Calculated properties

1. Mg2TaN3 (magnesium tantalum nitride) in C2/c, #15: DFT-HSE06 average distance from Ta to its 5 nearest neighbors 2.033 Å